DFT results

HSE06 on r2SCAN geometries predicts that an O atom (bonded to 1 In, 1 Ga and 2 Zn; 3.59 Å from the defect) at an O vacancy holding one H (charge -1; as H on metal; the missing O was bonded to 1 In and 2 Zn; nearest metals Zn at 1.9 Å, Zn at 2.3 Å, Zn at 2.9 Å, In at 2.9 Å and Zn at 3.3 Å) in amorphous In-Ga-Zn-O (In:Ga:Zn = 1:1:2) (remark: such values missed their lab check; a learned potential made the glass; it may ionize in a larger cell; metals trap two of the electrons, and in HSE06 such forms are almost never as stable as charge +1; includes a lasting rearrangement of the glass) has a NQCC C_Q for ¹⁷O of -3.07 MHz.

HISS predicts that interstitial O atom in the vicinity of the a-Al2O3/a-InGaZn4O7 interface (0.3 Å into the amorphous Al2O3 from interface 2, bonded to 1 Al + 1 O at charge 0, bonded to 2 Al + 1 Ga at charge -2) (remark: one site in one model; a metastable level in HSE06; not converged with the cell's size; the same calculation in HSE06 missed its lab check) has a trap energy E_T − E_V for the 0/-1 transition, with respect to the a-InGaZn4O7 valence band of 2.51 eV and a trap energy E_T − E_V for the -1/-2 transition, with respect to the a-InGaZn4O7 valence band of 1.95 eV.

DFT-LDA predicts that tetragonal (P42/nmc) Hf0.5Zr0.5O2 with Y on 3.12% of the cation sites, Gd on 3.12% of the cation sites and compensating vacancies on 1.56% of the O sites (stress-free, one quasi-random Hf15Zr15YGdO63 cell) (remark: the same calculation in r2SCAN+rVV10 missed its lab check) has an average clamped static dielectric constant of 38.6, a minimum principal value of the static relative permittivity tensor at fixed strain of 23.1, an intermediate principal static dielectric constant at constant strain of 42.6 and a maximum principal static dielectric constant, strain-clamped of 50.0.

ωB97M-V//r2SCAN+rVV10 gives the reaction [C5H13O2Si]* + Ru(tmm)(CO)3 → [C5H13O2Si]Ru(tmm)(CO)2* + CO (Ru(tmm)(CO)3 = tricarbonyl(trimethylenemethane)ruthenium) at a full inhibitor layer of trimethoxy(propyl)silane (bound by Si(nPr)(OMe)3 + H* → SiC5H13O2* + CH4O; 2.8 per nm²) on amorphous SiO2 with 4.1 OH per nm² (1.45 nm² cell) (remark: not checked against measurements; an unconfirmed saddle; one patch of a glass that a learned potential made; the slab has a lower form) an apparent barrier (transition state vs. separated reactants) of 1.05 eV and an activation barrier from the adsorbed state of 1.56 eV.

optB88-vdW//rev-vdW-DF2 predicts that the (110) HfSi surface (Pnma, orthorhombic) (outer planes as cut: Si/Si/Hf/Hf at depths of 0.0/0.3/0.7/1.2 Å, axes: 6.9 × 3.8 × 5.2 Å) (remark: not checked against measurements) has a work function Φ of 5.0 eV.

PBEsol ΔSCF on r2SCAN+rVV10 geometries gives an O atom (bonded to C, and to Al of the surface) of intact adsorbed butanal on amorphous Al2O3 with 7.2 OH per nm² (coverage 0.90 per nm²) (remark: not checked against measurements; one small patch, and a learned potential made the glass; the surface is metastable, as it has a lower form; less sure, as electrons probably drifted into a level that the hole pulls down) a core-level O 1s binding-energy shift (relative to O bonded to C in gaseous butanal) of 0.38 eV.

LDA on r2SCAN+rVV10 geometries gives a freestanding HfO2 membrane with (001) faces and 6 cation layers, derived from the polar oIII polymorph (Pca2_1) (polar axis c, with 1 × (NH2⁻ added on the positive face and H⁺ added on the negative face) per 26 Å² cell) (remark: not checked against measurements; rough, as the bare film leaves this phase) a ΔE per surface charge pair added by NH3 uptake, vs. the bare slab (negative if favorable) of -0.943 eV.

PW6B95-D3(BJ)//ωB97X-D3(BJ) predicts that the gas-phase ligand exchange TiBr4 + BH3 → TiHBr3 + BH2Br (remark: not checked against measurements) has an enthalpy change of the reaction at 298 K of 87.0 kJ mol⁻¹.

RPBE gives interstitial F at the coincidence interface of tetragonal WSi2(110) with Ta-terminated WC-type TaN(0001) (one solute atom per 0.71 nm², matched at 4:9 surface cells, rotated by 0.2°, TaN strained by 3.1% and 2.3%) (remark: the same calculation in r2SCAN missed its lab check; an idealized interface, with no sites tried inside the TaN; the conductor would break within itself first) an effect of solute on work of separation, per solute atom, Rice-Wang (positive = cohesion-enhancing, negative = embrittling), TaN-side fracture surface carrying the solute of -3.70 eV.

r2SCAN-D4//ωB97X-D3(BJ) predicts that the reaction BH2(g) + e⁻ → BH(g) + H⁻(g) (remark: not checked against measurements) has a thermochemical threshold at 0 K of 3.25 eV.

r2SCAN + transition-state theory with a kT/h prefactor gives a near-interface Si dangling-bond defect backed by one Si and two O in SiO2 on Si(110) (1.4 Å into the amorphous SiO2 from interface 1, total charge 0, reaction: Si• + H2 → Si-H + H) (remark: one path at one site in one model; the released atom ends up bonded, not free; the same calculation in HSE06 missed its lab check) a log10(k_forward [s⁻¹]), ZPE included, at 125 °C of 3.9, a log10(k_forward [s⁻¹]), ZPE included, at 400 °C of 7.8, a log10(k_reverse [s⁻¹]) at 125 °C, incl. ZPE of 4.5 and a log10(k_reverse [s⁻¹]) at 400 °C, incl. ZPE of 8.2.

DD-RSH-CAM gives Fe at an interstitial site (Fe(i)) in ordered Ga0.125Al0.875N (Cm, monoclinic) (an ordered alloy) (remark: a lower state may be missing; a further charge may be stable; this method missed its lab check) a most positive thermodynamically stable charge state of 3 e.

HSE06 hybrid DFT gives V_O with added N near the a-Al2O3/a-InGa3Zn2O8 interface (0.8 Å into the amorphous InGa3Zn2O8 from interface 2) (remark: one site in one model; a metastable level; a lower electronic state wasn't relaxed; includes a wider rearrangement of the stack; this method missed its lab check) a trap energy E_T − E_V for the +3/+2 transition, with respect to the a-InGa3Zn2O8 valence band of 1.78 eV.

r2SCAN on HSE06 geometries gives a vacancy of O next to interstitial H in HfSiO4 (I41/amd) (charge -2, spin 1/2, about C1 symmetry, nucleus: Si with 3 O at 1.70 to 1.72 Å, 2.7 Å from the atom with the most spin) (remark: the isotropic part lacks core polarization) an isotropic part of the ²⁹Si hyperfine tensor of 49.1 MHz and an anisotropic ²⁹Si hyperfine constant b (A∥ = a + 2b) of -7.47 MHz.

r2SCAN-D4//ωB97X-D3(BJ) predicts that dissociative ionization of gaseous WSF2 into WF2 + S⁺ + 2 e⁻ by electron impact (remark: not checked against measurements; a ground state's spin is unsure) has a thermochemical threshold at 0 K of 16.25 eV.

B2GP-PLYP-D3(BJ)//ωB97X-D3(BJ) gives the gas-phase ion-pair formation e⁻ + HfCl2(OiPr) → HfCl(OiPr)⁺ + Cl⁻ + e⁻ (remark: not checked against measurements) a thermochemical threshold at 0 K of 8.25 eV.

LAK on r2SCAN geometries predicts that an O atom (bonded to 3 In and 1 Ga at 2.10 to 2.27 Å) in amorphous In-Ga-Zn-O (In:Ga:Zn = 3:1:1) (defect-free, quenched sample 1) (remark: such values missed their lab check; a learned potential made the glass) has a NQCC C_Q for ¹⁷O of -0.99 MHz.

ωB97M-V with measured sublimation enthalpies and rev-vdW-DF2's formation energy of the solid predicts that the reaction RhCp(CO)2(g) + 2 Al(CH3)3(g) → RhAl(s) + AlCp(g) + 2/3 CH2CHCCH(g) + 2 CO(g) + H2(g) + 10/3 CH4(g) (remark: this method missed its lab check) has a heat of reaction at 298 K (ΔH) of -0.35 eV.

HSE06 ΔSCF on r2SCAN geometries gives Te on Si's site next to a vacancy of Si in diamond cubic Si (Fd-3m) (charge -2, atom: Si with 3 Si at 2.35 to 2.37 Å and 1 Te at 2.86 Å, 2.3 Å from the defect) (remark: such values missed their lab check; one k-point can split like atoms by about 0.3 eV; the frozen core may make Si's shifts 10 to 20% too large; less sure, as charge may have moved towards the hole) a Si 2p BE shift vs. pristine crystal of -1.01 eV.

r2SCAN-D4//ωB97X-D3(BJ) predicts that the gas-phase dissociative electron attachment e⁻ + InMe(CF3) → In(CF3) + CH3⁻ (remark: not checked against measurements) has a thermochemical threshold at 0 K of 1.09 eV.

r2SCAN+rVV10 predicts that anatase TiO2 with 2 Ti replaced by W and 1 Ti vacancy per 8 f.u. (lowest arrangement found, stress-free) (remark: this method missed its lab check; these methods wrongly put other TiO2 phases below rutile) has an energy with the rutile phase taken as zero of 49.6 meV per formula unit.

transition-state theory on optB88-vdW//r2SCAN+rVV10 predicts that MoO2Cl2 adsorbed on a full inhibitor layer of pyridine (bound by pyridine → pyridine*; 2.5 per nm²) on Ru(0001) (clean surface) (1.57 nm² cell, gas at 10 Pa) (remark: not checked against measurements; the inhibitors move aside, over an unknown barrier; with estimated vibrations) has a log10(θ) at adsorption-desorption equilibrium for the intact molecule, 400 °C, reactions ignored of -0.2.

rev-vdW-DF2 gives the elementary step *SiCl3OC(CH3)(CHC(CH3)(O)) → *acac + *SiCl3 over CoSi2(111) (Si-terminated) (acac: acetylacetonate) (remark: this method missed its lab check; DFT didn't follow the whole path) a transition-state energy referenced to the vapor-phase reactant of 0.17 eV.

DFT (PBEsol) predicts that asymmetric coincidence boundary in fcc Rh (Σ27, 35.4°, (1 -4 1)∥(-11 -4 5)) with an O interstitial (site ranked 75 of 146 from the most stable by a learned potential, 1.09 solute atoms per nm²) (remark: not checked against measurements) has a solute energy relative to that at its most favourable site in bulk Rh (negative values indicate a segregation tendency) of -0.86 eV.